Calculated properties

Q: What does DFT-r2SCAN give for an O atom (bonded to 1 In, 1 Ga and 2 Zn; 3.04 Å from the defect) at an O vacancy holding one H (charge -1; as H on metal; the missing O was bonded to 1 Ga and 3 Zn; nearest metals Ga at 1.6 Å, Zn at 1.6 Å, Ga at 2.0 Å, Ga at 3.2 Å and Ga at 3.3 Å) in amorphous In-Ga-Zn oxide (In:Ga:Zn = 1:3:2) (remark: such values missed their lab check; a learned potential made the glass; it may ionize in a larger cell; metals trap two of the electrons, and in HSE06 such forms are almost never as stable as charge +1)?
A: The NQCC C_Q for ¹⁷O is -2.85 MHz and the electric field gradient asymmetry parameter is 0.24.